DFT results

Q: What does DFT-r2SCAN give for SrSnO (space group P4/mmm)?
A: The calculated density is 5.54 g cm⁻³, the decomposition energy ΔE$_d$ (compound minus competing phases) is 287 meV/atom, the cohesive energy (E$_{coh}$) is 4.33 eV/atom and the Fermi-level density of states is 0.30 per eV per atom.

Q: What does PBEsol+DMFT at 600 K with a fixed double counting, paramagnetic give for Fe5NiRh3Ga (space group Amm2) (double counting: fixed, bands: pbesol, kelvin: 600)?
A: The calculated paramagnetic-phase band gap from dynamical mean-field theory is 0.0 eV, the maximum persistent local magnetic moment along one axis in the paramagnetic state (DMFT) is 2.72 Bohr magnetons and the largest single-axis instantaneous local moment from dynamical mean-field theory is 2.89 Bohr magnetons.

Task: estimate the DFT-r2SCAN result for Li3NbO3 (space group P63/mmc).
Answer: E$_f$ -2.12 eV/atom

Q: What does DFT-PBEsol give for Os1 Si1 Ta2(130) (space group P4$_2$/n, no. 86)?
A: The specific surface energy is 2.72 J m⁻².

Q: What does DFT-r2SCAN give for Al2 Ba1 S5 Zn1 (space group P2$_1$, no. 4)?
A: The calculated density is 3.17 g cm⁻³ and the cohesive energy (E$_{coh}$) is 4.34 eV/atom.

Task: estimate the r2SCAN+rVV10 result for CuAu5Se3 (space group P21/m).
Answer: cell volume per atom 23.1 A^3/atom

Q: What does r2SCAN+rVV10 give for NiIn2Sb3 (space group P2)?
A: The calculated density is 6.34 g cm⁻³, the decomposition energy ΔE$_d$ (compound minus competing phases) is 46 meV/atom, the cohesive energy (E$_{coh}$) is 3.28 eV/atom and the Fermi-level density of states is 0.20 per eV per atom.

Task: estimate the DFT-r2SCAN result for Hf4 N1 Zr3 (space group Cmc2$_1$, no. 36).
Answer: net spin moment 0.00 Bohr magnetons per atom

Task: estimate the DFT-r2SCAN result for Be1 Cd2 O3 (space group Pmc2$_1$, no. 26).
Answer: net spin moment 0.00 Bohr magnetons per atom

Q: What does DFT-r2SCAN give for Al2 Cr1 Li5 Nb2 O10 (space group R$\bar{3}$m, no. 166)?
A: The net spin moment is 0.00 Bohr magnetons per atom.

Q: What does DFT-HSE06 give for B2 C6 Mg1 (space group F222, no. 22)?
A: The calculated band gap is 0.00 eV.

Task: estimate the DFT-HSE06 result for Rb2 S2 Sb1 Se2 Y1 (space group R$\bar{3}$m, no. 166).
Answer: calculated band gap 1.47 eV

Q: What does DFT-r2SCAN give for the (001) surface of NbV3Mn6 (space group P4/mmm)?
A: The specific surface energy is 2.08 J m⁻².

Task: estimate the DFT-r2SCAN result for Pd1 S4 V2 (space group C2/m, no. 12).
Answer: E$_f$ -0.95 eV/atom

Q: What does r2SCAN+rVV10 give for Bi1 La1 O4 Zn1 (space group P2$_1$2$_1$2$_1$, no. 19)?
A: The calculated density is 7.46 g cm⁻³, the decomposition energy ΔE$_d$ (compound minus competing phases) is 60 meV/atom and the cohesive energy (E$_{coh}$) is 5.10 eV/atom.

Q: What does DFT-r2SCAN give for Mn1 Ru3(0001) (space group P6$_3$/mmc, no. 194)?
A: The work function φ is 4.80 eV.